Simulation summary

Formula	Symmetry	System	Theory	Total magnetic moment per cell [μB]	Largest local magnetic moment (spin contribution) [μB]
Sr2CaI6	-	neutral I vacancy (next to 3 Sr) in a sheet, 45-atom cell	DFT (r2SCAN)	1	0.072
CuAu-ordered copper indium sulfide	-	substitutional Se impurity at the In site, 1-in-8 replacement	DFT (r2SCAN)	1	0.189
tungsten(VI) oxide (WO<sub>3</sub>)	P4/nmm	substitutional Rh impurity at the W site, 1-in-8 replacement	DFT (r2SCAN)	3	0.967
In<sub>2</sub>Sc<sub>3</sub>Y<sub>3</sub>N<sub>8</sub>	P2/m	neutral In vacancy (site 2 of 2), 32-site supercell	r²SCAN+rVV10	2.996	0.381